LDA predicts that m-phase ZrO2 (P21/c) containing lutetium at 12.5% and niobium at 12.5% of all cations (cell and ions relaxed to zero stress, single Zr24Lu4Nb4O64 SQS cell) (remark: not checked against measurements) has a shortest edge of the pseudocubic cell of 5.077 Å, a middle edge of the pseudocubic cell of 5.182 Å and a longest edge of the pseudocubic cell of 5.229 Å.

r2SCAN gives the N2 interstitial in amorphous In-Ga oxide with a cation ratio of In:Ga = 1:5 (relative to N2 gas with E_F at the conduction band minimum, for a void-adjacent site whose q = 0 configuration is molecular N2 with neither N metal-bound) (remark: a learned potential made the glass; not checked against measurements; without dispersion; one site in one model) a formation energy (charge 0) of 0.54 eV.

optB88-vdW//r2SCAN+rVV10 predicts that the reaction MoO2Cl2 → MoO2Cl* + Cl* at a full inhibitor layer of aniline (bound by aniline → C6H6N* + ½ H2; 2.6 per nm²) on bare Mo(110) (1.54 nm² cell) (remark: not checked against measurements; the top may be a constrained point on the way into the layer) has a transition-state energy (relative to the separated reactants) of -0.19 eV.

optB88-vdW//r2SCAN+rVV10 gives the reaction N-H* + SiMe3(NMe2) → N-SiMe3* + HNMe2 (SiMe3(NMe2) = (dimethylamino)trimethylsilane) on monoclinic HfO2(001) (aminated, bridging NH2: 3.8 nm⁻², bridging OH: 3.8 nm⁻²) (A = 1.06 nm² per cell) (remark: r2SCAN+rVV10 missed its lab check on barriers; a lower path may exist; the slab has a lower form) an activation barrier (from the adsorbed state) of 1.51 eV and a transition-state energy (relative to the separated reactants) of 0.69 eV.

r2SCAN ΔSCF on r2SCAN+rVV10 geometries gives an As atom (bonded to 2 H and C) of gaseous (tert-butyl)arsine (AsH2(tBu)) (isolated gas-phase molecule) (remark: its lab check passed, but lacked some of these elements) a core-level As 3d5/2 binding-energy shift (relative to As bonded to 3 H in gaseous AsH3) of -1.02 eV, an initial-state part of the As 3d5/2 shift (relative to As bonded to 3 H in gaseous AsH3) of -0.38 eV and a final-state (screening) part of the As 3d5/2 shift (relative to As bonded to 3 H in gaseous AsH3) of -0.64 eV.

PBEsol on HSE06 geometries predicts that an iridium dopant on a silicon site in α-quartz SiO2 (charge +2, spin 1/2, about C2 symmetry, nucleus: O with 2 Si at 1.58 to 1.63 Å, 3.89 Å from the atom with the most spin, mean of 2 alike) has an isotropic ¹⁷O hyperfine coupling a of -0.12 MHz, an axial ¹⁷O hyperfine coupling b (A∥ = a + 2b) of -1.10 MHz, a quadrupole coupling eQVzz/h of ¹⁷O of -5.22 MHz and a net spin on the atom (in its Voronoi cell) of 0.006 electrons.

HSE06 gives a vacancy of B next to interstitial H in cubic BAs (F-43m) (in its lowest form at each charge) (remark: not checked against measurements) a transition level above the valence band top at a hydrostatic volume change of -1.5% (-1/-2) of 1.115 eV, a transition level above the valence band top at a hydrostatic volume change of +1.5% (-1/-2) of 1.094 eV and a transition level above the valence band top at +1% strain under uniaxial stress along [110] in the most favourable orientation (-1/-2) of 1.065 eV.

ωB97M-V//ωB97X-D3(BJ) predicts that the gas-phase dissociative electron attachment e⁻ + NiCp(allyl) → Ni(allyl)⁻ + Cp (remark: not checked against measurements) has a thermochemical threshold energy at 0 K of 3.18 eV.

rev-vdW-DF2//r2SCAN+rVV10 predicts that acetic acid adsorbed on hydroxylated monoclinic ZrO2(-111), with 4.5 bridging OH per nm² (coverage 0.75 per nm², reacted: split into C2H3O2 (on Zr) and H (on O), 1 O-H bond opened) (remark: not checked against measurements; other products may be lower) has a reactive adsorption energy from the gas (negative if exothermic) of -1.53 eV.

harmonic transition-state theory on r2SCAN+rVV10//rev-vdW-DF2 predicts that the surface reaction AlF(ads) → Al(ads) + F(ads) on Al/Ni-terminated NiAl(110) (remark: the same calculation in rev-vdW-DF2 missed its lab check on barriers) has a log10 of the forward rate constant in s⁻¹ (200 °C) of -4.4, a log10 of the forward rate constant in s⁻¹ (300 °C) of -1.4, a log10 of the forward rate constant in s⁻¹ (400 °C) of 0.7, a log10 of the backward rate constant in s⁻¹ (300 °C, per site at unit coverages) of 11.8 and a log10 of the reaction probability per collision from the gas (300 °C) of 0.0.

r2SCAN ΔSCF on r2SCAN+rVV10 geometries predicts that a Si atom (in SiH; bonded to H, and to 3 Ir of the surface) of the adsorbed product of the step SiH2Cl* → SiH2* + Cl* (earlier: SiH2Cl2 dissociates at its bond to Cl) on pristine iridium (111) substrate (adsorbed at an areal density of 0.98/nm²) (remark: not checked against measurements; one H had left the Si atom beforehand, which the equation doesn't show; the product may have lower forms) has a core-level Si 2p3/2 binding-energy shift (relative to Si bonded to 2 H and 2 Cl in gaseous SiH2Cl2, after adding the adsorbate-free surface's work function) of -3.78 eV, an initial-state part of the Si 2p3/2 shift (relative to Si bonded to 2 H and 2 Cl in gaseous SiH2Cl2, after adding the adsorbate-free surface's work function) of -0.21 eV and a final-state (screening) part of the Si 2p3/2 shift (relative to Si bonded to 2 H and 2 Cl in gaseous SiH2Cl2, after adding the adsorbate-free surface's work function) of -3.57 eV.

BEEF-vdW on rev-vdW-DF2 geometries gives an ordered monolayer of the amine C6H7N (R-NH2 → RNH2*, R = phenyl) on bare Ru(0001) (4.54 molecules per nm², 2 per cell) (remark: this kind of calculation missed its lab check; such changes were mostly too negative; not every molecule is bonded to the surface) a change in work function on coating of -1.31 eV.

r2SCAN predicts that a chlorine dopant on an oxygen site neighboring a germanium dopant on an aluminum site in α-Al2O3 (defect charge of 0) has a Bader charge of O (mean over 2 atoms 2.2 Å from the defect's centre) of -1.60 e, a Bader charge of O (mean over 2 atoms 2.3 Å from the defect's centre) of -1.62 e, a Bader charge of Al (mean over 2 atoms 2.5 Å from the defect's centre) of 2.51 e, a Bader charge of O (one atom 2.8 Å from the defect's centre) of -1.67 e, a Bader charge of O (one atom 3.0 Å from the defect's centre) of -1.59 e and a Bader charge of Al (one atom 3.1 Å from the defect's centre) of 2.50 e.

binary-encounter-Bethe (BEB) theory on Hartree-Fock orbitals with an ωB97M-V threshold predicts that gaseous CClBr3 (name: tribromochloromethane) (remark: not checked against measurements) has a total electron-impact ionization cross section at 100 eV of 15.1 Å², a total electron-impact ionization cross section at 200 eV of 11.5 Å², a total electron-impact ionization cross section at 500 eV of 6.53 Å² and a total electron-impact ionization cross section at 1000 eV of 3.90 Å².

r2SCAN + Boltzmann transport with a constant mean free path gives C54 TiGe2 (r²SCAN geometry, a < b < c setting) (remark: this method missed its lab check; the mean Hall coefficient's sign depends on the scattering that is assumed) an ordinary weak-field Hall coefficient at 295 K (negative if electron-like) (field along a) of 2.26 ×10⁻¹⁰ m³/C, an ordinary weak-field Hall coefficient at 295 K (negative if electron-like) (field along b) of 1.76 ×10⁻¹⁰ m³/C, an ordinary weak-field Hall coefficient at 295 K (negative if electron-like) (field along c) of 0.968 ×10⁻¹⁰ m³/C and an ordinary weak-field Hall coefficient at 295 K (negative if electron-like) (averaged over directions) of 1.66 ×10⁻¹⁰ m³/C.

DD-PBE0 gives an O vacancy in amorphous In-Ga-Zn oxide (In:Ga:Zn = 1:1:4) (24 sampled sites that can trap electrons, Fermi level at the conduction band minimum) (remark: a learned potential made the glass; not checked against measurements) a share of sites whose stable charge is 0 of 83 % and a share of sites whose stable charge is +2 of 17 %.